First-principles data

KPSe2S in Immm by r2SCAN+rVV10 => electron mass (along a) 0.46 m_e, electron mass (along c) 0.59 m_e, electron mass (along b) 3.1 m_e
Cr5Ga in Cmmm by r2SCAN => electron mass (along b) 0.47 m_e, electron mass (along c) 1.9 m_e, electron mass (along a) 2.2 m_e
Rb2NaPaTe4 in P2/m by r2SCAN+rVV10 => electron mass (along b) 3.1 m_e
Ba4Sb2SiS11 in Cmc21 by r2SCAN+rVV10 => electron mass (along a) 0.94 m_e, electron mass (along c) 1.3 m_e, electron mass (along b) 1.9 m_e
RaV2F6 in P-31m by r2SCAN+U => electron mass (in the ab plane) 0.52 m_e, electron mass (along c) 0.56 m_e
K3NaBe2H8 in P-3m1 by r2SCAN => electron mass (in the ab plane) 0.66 m_e, electron mass (along c) 0.49 m_e
LaBi3S6 in P21/m by r2SCAN+rVV10 => electron mass (along b) 0.61 m_e, electron mass (normal to the bc plane) 0.98 m_e, electron mass (along c) 3.7 m_e
SiH3I in P21/c by r2SCAN+rVV10 => electron mass (along b) 0.53 m_e, electron mass (at 25° from [101]) 0.71 m_e, electron mass (at 20° from [10−1]) 2.0 m_e